Calculated properties

Task: estimate the PBEsol on HSE06 geometries result for Hg on Mg's site in MgO (space group Fm-3m) (charge -1, spin 1/2, about Oh symmetry, nucleus: Mg with 6 O at 2.10 to 2.11 Å, 5.15 Å from the atom with the most spin, mean of 24 alike).
Answer: quadrupole coupling eQVzz/h of ²⁵Mg 0.43 MHz and net spin on the atom (in its Voronoi cell) 0.001 electrons